Calculated properties

Compound, Symmetry, System, Method, Result
Ni₃Li₃Ga₂, "Pmmm, #47", -, r2SCAN meta-GGA, mean atomic volume 11.8 Å³ per atom
NbIrGe, "P4̄2m, #111", -, r2SCAN+D3(BJ), calculated E_gap 0.00 eV
MgNi₆Ga, "P4/mmm, #123", on the lattice of MgPt6Ga, GGA-PBEsol, calculated E_gap 0.00 eV
Sr₂LaFe₃O₉, "P3̄m1, #164", "+1% biaxial strain in the (0001) plane, other dimensions held", PBEsol+DMFT, largest lasting magnetic moment of any d shell in the paramagnetic regime 4.009 μB; maximum equal-time d-shell moment 4.132 μB
Ga₃PAs₂, "I4̄m2, #119", -, GGA-PBEsol, lowest zone-center optical phonon frequency (negative if imaginary) 71.94 cm-1
C28H10F8S4, P21/c, -, MS-B86bl, calculated E_gap 1.79 eV
YTi2Ge4, Immm, -, DFT-LDA, density of states within about 0.2 eV of the Fermi energy 0.559 states/eV per atom
RuIr7, Fm-3m, -, PET-OMat-S (machine-learned potential), G_VRH 215.8 GPa; E_Hill 531.2 GPa; C11 551.2 GPa; C12 218.2 GPa; C44 256.6 GPa; Poisson's ratio ν_H in the Hill approximation 0.231
WMo₃, "P2₁/m, #11", -, rSCAN, calculated E_gap 0.00 eV
WMoS₄, "P6̄m2, #187", P-6m2 order with 50% unlike pairs, r2SCAN+D3(BJ), mean atomic volume 17.9 Å³ per atom
YPd5Se, P4/mmm, -1.5% uniaxial strain along [001], v2-sregTM, 589 nm reflectivity 50.99 %; refractive index at 589 nm 2.866; optical constant k at λ = 589 nm 2.906; refractive index at 193 nm 1.539; optical constant k at λ = 193 nm 1.810
TaRuCo₂, "I4/mmm, #139", -1.6% biaxial strain in the (001) plane, PET-OMat-S (machine-learned potential), strain-induced change in total energy 8.613 meV atom⁻¹; mean in-plane stress σ_∥ (positive = tensile) -6.734 GPa